Simulation summary

Calculations on the abstraction reaction InCl3 + SiH3 → InCl2 + SiH3Cl in the gas phase with transition-state theory with Eckart tunneling on CCSD(T)//ωB97X-D3(BJ) (remark: this method's rates of abstraction were about tenfold off measurements; overstated, as the saddle lies below the reactants; its basis overbinds saddles with such heavy atoms, so the barrier is probably too low) yield a log10 k_HPL at 100 °C (k in cm³/molecule/s) of -10.7, a log10 k_HPL at 200 °C (k in cm³/molecule/s) of -11.2, a log10 k_HPL at 300 °C (k in cm³/molecule/s) of -11.5 and a log10 k_HPL at 400 °C (k in cm³/molecule/s) of -11.7.
Calculations on the abstraction reaction PtCl2(CO)2 + SiCl3 → PtCl(CO)2 + SiCl4 in the gas phase with transition-state theory with Eckart tunneling on ωB97M-V//ωB97X-D3(BJ) (remark: not checked against measurements; overstated, as the saddle lies below the reactants; strong spin-orbit coupling is left out) yield a log10 k_HPL at 100 °C (k in cm³/molecule/s) of -9.6, a log10 k_HPL at 200 °C (k in cm³/molecule/s) of -9.7, a log10 k_HPL at 300 °C (k in cm³/molecule/s) of -10.3 and a log10 k_HPL at 400 °C (k in cm³/molecule/s) of -10.9.
Calculations on the insertion reaction PtCl2(CO)2 + SiF2 → Pt(SiClF2)Cl(CO)2 in the gas phase with transition-state theory with Eckart tunneling on ωB97M-V//ωB97X-D3(BJ) (remark: this method missed its lab check on rates; a lower saddle may exist; overstated, as the saddle lies below the reactants; may be far slower at low pressure) yield a log10 k_HPL at 100 °C (k in cm³/molecule/s) of -14.3, a log10 k_HPL at 200 °C (k in cm³/molecule/s) of -14.3, a log10 k_HPL at 300 °C (k in cm³/molecule/s) of -14.3 and a log10 k_HPL at 400 °C (k in cm³/molecule/s) of -14.3.
Calculations on the gas-phase reaction SiHCl3 + CH3OH → SiHCl2OCH3 + HCl with transition-state theory with Eckart tunneling on ωB97M-V//ωB97X-D3(BJ) (remark: this method missed its lab check on rates) yield a log10 k_HPL at 100 °C (k in cm³/molecule/s) of -21.4, a log10 k_HPL at 200 °C (k in cm³/molecule/s) of -19.9, a log10 k_HPL at 300 °C (k in cm³/molecule/s) of -18.9 and a log10 k_HPL at 400 °C (k in cm³/molecule/s) of -18.2.
With transition-state theory with Eckart tunneling on ωB97M-V//ωB97X-D3(BJ), we obtain for the gas-phase abstraction Ir(EtCp)(cod) + H → Ir(cyclo[C(CH2CH2)CHCHCHCH])(cod) + H2 (cod: 1,5-cyclooctadiene) (remark: not checked against measurements) a log10 k_HPL at 100 °C (k in cm³/molecule/s) of -16.1, a log10 k_HPL at 200 °C (k in cm³/molecule/s) of -15.1, a log10 k_HPL at 300 °C (k in cm³/molecule/s) of -14.4 and a log10 k_HPL at 400 °C (k in cm³/molecule/s) of -13.8.
Calculations on the reaction TiCl4(g) + Si2Cl6(g) → Ti(SiCl3)Cl3(g) + SiCl4(g) with transition-state theory with Eckart tunneling on r2SCAN-D4//ωB97X-D3(BJ) (remark: not checked against measurements) yield a log10 k_HPL at 100 °C (k in cm³/molecule/s) of -47.3, a log10 k_HPL at 200 °C (k in cm³/molecule/s) of -40.5, a log10 k_HPL at 300 °C (k in cm³/molecule/s) of -36.1 and a log10 k_HPL at 400 °C (k in cm³/molecule/s) of -32.9.
Calculations on the gas-phase reaction HfCpCl3 + cyclo[OSiH2OSiH2OSiH2OSiH2] → Hf(OSiH2OSiH2OSiH2OSiH2Cl)CpCl2 (second reactant: a molecular model of a siloxane ring of four Si; surface modeled: silica) with transition-state theory with Eckart tunneling on ωB97M-V//ωB97X-D3(BJ) (remark: not checked against measurements; part of the path wasn't followed, so the barrier may be higher) yield a log10 k_HPL at 100 °C (k in cm³/molecule/s) of -25.5, a log10 k_HPL at 200 °C (k in cm³/molecule/s) of -23.7, a log10 k_HPL at 300 °C (k in cm³/molecule/s) of -22.5 and a log10 k_HPL at 400 °C (k in cm³/molecule/s) of -21.7.
With transition-state theory with Eckart tunneling on PBE0-D3(BJ)//ωB97X-D3(BJ), we obtain for the gas-phase reaction Hf(CH3O)(MeCp)2(CH3) + cyclo[OSiH2OSiH2] → Hf(OSiH2OSiH2OCH3)(MeCp)2(CH3) (second reactant: a molecular model of a siloxane ring of two Si; surface modeled: silica) (remark: not checked against measurements; in ωB97M-V at 300 °C it's limited by collisions, so only an upper bound; overstated, as the saddle lies below the reactants) a log10 k_HPL at 100 °C (k in cm³/molecule/s) of -9.6, a log10 k_HPL at 200 °C (k in cm³/molecule/s) of -9.5, a log10 k_HPL at 300 °C (k in cm³/molecule/s) of -9.6 and a log10 k_HPL at 400 °C (k in cm³/molecule/s) of -10.0.
With transition-state theory with Eckart tunneling on CCSD(T)//ωB97X-D3(BJ), we obtain for the reaction WO2Cl2(g) + SiH4(g) → WO2(SiH3)Cl(g) + HCl(g) (remark: not checked against measurements; its basis overbinds saddles with such heavy atoms, so the barrier is probably too low) a log10 k_HPL at 100 °C (k in cm³/molecule/s) of -36.7, a log10 k_HPL at 200 °C (k in cm³/molecule/s) of -31.6, a log10 k_HPL at 300 °C (k in cm³/molecule/s) of -28.3 and a log10 k_HPL at 400 °C (k in cm³/molecule/s) of -25.8.
Calculations on the gas-phase ligand exchange Rh(cod)Cp + AlH3 → RhH(cod) + AlH2Cp (cod: 1,5-cyclooctadiene) with transition-state theory with Eckart tunneling on PW6B95-D3(BJ)//ωB97X-D3(BJ) (remark: not checked against measurements; in ωB97M-V at 300 °C it's limited by the products' separation, so only an upper bound; one step's saddle wasn't found in DFT) yield a log10 k_HPL at 100 °C (k in cm³/molecule/s) of -23.0, a log10 k_HPL at 200 °C (k in cm³/molecule/s) of -19.6, a log10 k_HPL at 300 °C (k in cm³/molecule/s) of -17.4 and a log10 k_HPL at 400 °C (k in cm³/molecule/s) of -15.8.
Calculations on the gas-phase protolysis Ru(EtCp)2 + HCl → Ru(EtCp)Cl + EtCpH (EtCpH: 1-ethylcyclopentadiene) with transition-state theory with Eckart tunneling on PW6B95-D3(BJ)//ωB97X-D3(BJ) (remark: the same calculation in ωB97M-V missed its lab check on rates) yield a log10 k_HPL at 100 °C (k in cm³/molecule/s) of -32.5, a log10 k_HPL at 200 °C (k in cm³/molecule/s) of -27.6, a log10 k_HPL at 300 °C (k in cm³/molecule/s) of -25.0 and a log10 k_HPL at 400 °C (k in cm³/molecule/s) of -23.2.
With transition-state theory with Eckart tunneling on CCSD(T)//ωB97X-D3(BJ), we obtain for the abstraction reaction SiH2I2 + SiH3 → SiH2I + SiH3I in the gas phase (remark: this method's rates of abstraction were about tenfold off measurements; its basis overbinds saddles with such heavy atoms, so the barrier is probably too low) a log10 k_HPL at 100 °C (k in cm³/molecule/s) of -18.4, a log10 k_HPL at 200 °C (k in cm³/molecule/s) of -17.4, a log10 k_HPL at 300 °C (k in cm³/molecule/s) of -16.7 and a log10 k_HPL at 400 °C (k in cm³/molecule/s) of -16.2.
Calculations on the gas-phase reaction Pt(CH2CHCH2)2 + CH3OH → Pt(CH2CHCH2)(CH3O) + CH3CHCH2 with transition-state theory with Eckart tunneling on PBE0-D3(BJ)//ωB97X-D3(BJ) (remark: the same calculation in ωB97M-V missed its lab check on rates) yield a log10 k_HPL at 100 °C (k in cm³/molecule/s) of -21.9, a log10 k_HPL at 200 °C (k in cm³/molecule/s) of -20.3, a log10 k_HPL at 300 °C (k in cm³/molecule/s) of -19.1 and a log10 k_HPL at 400 °C (k in cm³/molecule/s) of -18.3.
Calculations on the abstraction reaction WF6 + SiH3 → WF5 + SiH3F in the gas phase with transition-state theory with Eckart tunneling on ωB97M-V//ωB97X-D3(BJ) (remark: not checked against measurements; strong spin-orbit coupling is left out) yield a log10 k_HPL at 100 °C (k in cm³/molecule/s) of -16.8, a log10 k_HPL at 200 °C (k in cm³/molecule/s) of -15.9, a log10 k_HPL at 300 °C (k in cm³/molecule/s) of -15.3 and a log10 k_HPL at 400 °C (k in cm³/molecule/s) of -14.8.
With transition-state theory with Eckart tunneling on PW6B95-D3(BJ)//ωB97X-D3(BJ) (ωB97X-V for some structures), we obtain for the vapor-phase ligand metathesis of MoOCl4 with Zn(C2H5)2 giving MoO(C2H5)Cl3 and Zn(C2H5)Cl (remark: not checked against measurements; overstated, as the saddle lies below the reactants) a log10 k_HPL at 100 °C (k in cm³/molecule/s) of -11.7, a log10 k_HPL at 200 °C (k in cm³/molecule/s) of -12.5, a log10 k_HPL at 300 °C (k in cm³/molecule/s) of -12.9 and a log10 k_HPL at 400 °C (k in cm³/molecule/s) of -13.2.
Calculations on the gas-phase reaction Al(CH3CH(CH3)O)(CH3)2 + SiH(OSiH3)3 → Al(Si(OSiH3)3)(CH3)2 + CH3CH(CH3)OH (second reactant: a molecular model of a hydride; surface modeled: silica) with transition-state theory with Eckart tunneling on PW6B95-D3(BJ)//ωB97X-D3(BJ) (remark: not checked against measurements; another of the model's groups binds in the highest saddle, which may lie too low) yield a log10 k_HPL at 100 °C (k in cm³/molecule/s) of -32.1, a log10 k_HPL at 200 °C (k in cm³/molecule/s) of -28.8, a log10 k_HPL at 300 °C (k in cm³/molecule/s) of -26.6 and a log10 k_HPL at 400 °C (k in cm³/molecule/s) of -25.0.
With transition-state theory with Eckart tunneling on PW6B95-D3(BJ)//ωB97X-D3(BJ), we obtain for the gas-phase oxidative addition CuCl + CH4 → CuH(CH3)Cl (remark: the same calculation in ωB97M-V missed its lab check on rates; needs a change of spin, so may be far slower; may be far slower at low pressure; a path in another spin may be far faster) a triplet-channel log₁₀[k_∞(100 °C)/(cm³ molecule⁻¹ s⁻¹)] of -57.6, a triplet-channel log₁₀[k_∞(200 °C)/(cm³ molecule⁻¹ s⁻¹)] of -47.6, a triplet-channel log₁₀[k_∞(300 °C)/(cm³ molecule⁻¹ s⁻¹)] of -41.1 and a triplet-channel log₁₀[k_∞(400 °C)/(cm³ molecule⁻¹ s⁻¹)] of -36.4.
With transition-state theory with Eckart tunneling on CCSD(T)//ωB97X-D3(BJ), we obtain for the gas-phase silylation CuCl + Si2Cl6 → Cu(SiCl3) + SiCl4 (remark: not checked against measurements; overstated, as the saddle lies below the reactants; its basis overbinds saddles with such heavy atoms, so the barrier is probably too low) a log10 k_HPL at 100 °C (k in cm³/molecule/s) of -12.5, a log10 k_HPL at 200 °C (k in cm³/molecule/s) of -12.8, a log10 k_HPL at 300 °C (k in cm³/molecule/s) of -13.0 and a log10 k_HPL at 400 °C (k in cm³/molecule/s) of -13.1.
Calculations on the gas-phase addition WOCl4 + BH3 → WH(BH2O)Cl4 with transition-state theory with Eckart tunneling on ωB97M-V//ωB97X-D3(BJ) (remark: not checked against measurements; may be far slower at low pressure) yield a log10 k_HPL at 100 °C (k in cm³/molecule/s) of -14.0, a log10 k_HPL at 200 °C (k in cm³/molecule/s) of -13.7, a log10 k_HPL at 300 °C (k in cm³/molecule/s) of -13.5 and a log10 k_HPL at 400 °C (k in cm³/molecule/s) of -13.3.
Calculations on the gas-phase oxidative addition Ir(EtCp) + NH3 → IrH(EtCp)(NH2) with transition-state theory with Eckart tunneling on r2SCAN-D4//ωB97X-D3(BJ) (remark: the same calculation in ωB97M-V missed its lab check on rates; in ωB97M-V at 300 °C it's limited by collisions, so only an upper bound; needs a change of spin, so may be far slower; overstated, as the saddle lies below the reactants; may be far slower at low pressure; strong spin-orbit coupling is left out) yield a triplet-channel log₁₀[k_∞(100 °C)/(cm³ molecule⁻¹ s⁻¹)] of -9.3, a triplet-channel log₁₀[k_∞(200 °C)/(cm³ molecule⁻¹ s⁻¹)] of -9.2, a triplet-channel log₁₀[k_∞(300 °C)/(cm³ molecule⁻¹ s⁻¹)] of -9.2 and a triplet-channel log₁₀[k_∞(400 °C)/(cm³ molecule⁻¹ s⁻¹)] of -9.1.
With transition-state theory with Eckart tunneling on PW6B95-D3(BJ)//ωB97X-D3(BJ), we obtain for the gas-phase reaction MoO2Cl2 + HI → MoO2ClI + HCl (remark: the same calculation in ωB97M-V missed its lab check on rates) a log10 k_HPL at 100 °C (k in cm³/molecule/s) of -21.4, a log10 k_HPL at 200 °C (k in cm³/molecule/s) of -19.7, a log10 k_HPL at 300 °C (k in cm³/molecule/s) of -18.5 and a log10 k_HPL at 400 °C (k in cm³/molecule/s) of -17.7.
Calculations on the addition channel of the gas-phase RuO4 + CH3OH reaction leading to RuO2(OHCH2O)(OH) with transition-state theory with Eckart tunneling on r2SCAN-D4//ωB97X-D3(BJ) (remark: not checked against measurements; spin-contaminated; may be far slower at low pressure) yield a log10 k_HPL at 100 °C (k in cm³/molecule/s) of -18.8, a log10 k_HPL at 200 °C (k in cm³/molecule/s) of -17.5, a log10 k_HPL at 300 °C (k in cm³/molecule/s) of -16.7 and a log10 k_HPL at 400 °C (k in cm³/molecule/s) of -16.0.
With transition-state theory with Eckart tunneling on PBE0-D3(BJ)//ωB97X-D3(BJ), we obtain for the gas-phase ligand exchange SiHCl3 + Al(N(CH3)2)3 → SiHCl2N(CH3)2 + Al(N(CH3)2)2Cl (remark: not checked against measurements; overstated, as the saddle lies below the reactants) a log10 k_HPL at 100 °C (k in cm³/molecule/s) of -13.4, a log10 k_HPL at 200 °C (k in cm³/molecule/s) of -13.9, a log10 k_HPL at 300 °C (k in cm³/molecule/s) of -14.2 and a log10 k_HPL at 400 °C (k in cm³/molecule/s) of -14.3.
With transition-state theory with Eckart tunneling on PBE0-D3(BJ)//ωB97X-D3(BJ), we obtain for the vapor-phase ligand metathesis of NbBr5 with AlH3 giving NbHBr4 and AlH2Br (remark: not checked against measurements; in ωB97M-V at 300 °C it's limited by collisions, so only an upper bound; overstated, as the saddle lies below the reactants) a log10 k_HPL at 100 °C (k in cm³/molecule/s) of -9.4, a log10 k_HPL at 200 °C (k in cm³/molecule/s) of -9.3, a log10 k_HPL at 300 °C (k in cm³/molecule/s) of -9.3 and a log10 k_HPL at 400 °C (k in cm³/molecule/s) of -9.3.